{"compound": "CuAg3Zn2Si2Te8", "space_group": "C2", "method": "GGA-PBEsol", "formation energy referenced to the I-42m phases of Cu2ZnSiTe4 and Ag2ZnSiTe4 [meV/atom]": 3.974}
{"compound": "CuAgZnSiTe4", "space_group": "C2", "method": "B3PW91", "remark": "doubtful: it includes the strain energy of another functional's geometry", "formation energy referenced to the I-42m phases of Cu2ZnSiTe4 and Ag2ZnSiTe4 [meV/atom]": 3.653}